First-principles data

With r2SCAN, we obtain for Si-site Ge (GeSi) (site 4 of 5) in Co4NiSi10 (space group C2/m, No. 12) (sublattice concentration 1/30) a substitution energy of 0.69 eV.

Calculations on a substitutional Sb impurity (SbSe) in t-selenium (sublattice concentration 1/27) with r2SCAN+D4 (remark: doubtful: it includes the strain energy of another functional's geometry) yield a substitution energy of 0.25 eV.

With HSE06@PBE, we obtain for InGa2Al3N6 (space group P3m1, No. 156) a calculated widest gap near the Fermi level of 2.181 eV and a calculated gap between filled and empty levels of 2.181 eV.

Calculations on MgCdZn2O4 (space group Amm2, No. 38) with revTPSS (remark: doubtful: it includes the strain energy of another functional's geometry) yield a formation energy of -1.53 eV/atom.

Calculations on Sn substituting for As in KNa2AsO4 (space group I-42m) (1 in 4) with r2SCAN yield a net spin moment of the cell of 1 μB and a largest spin moment on one atom of 0.200 μB.

Calculations on the (110) surface of PtCdPb (space group F-43m, No. 216) (9.2-Å-thick slab) with PBEsol yield a density of states within about 0.2 eV of the Fermi level of 0.467 states/eV per atom.

Calculations on Cd2Zn2SSe3 (space group Pm, No. 6) with PBE yield an electron effective mass of 0.08 m_e.

Calculations on the (001) surface of rutile zinc difluoride (space group P4_2/mnm, No. 136) (6.3-Å-thick slab) with PBEsol yield an electron affinity of 4.31 eV.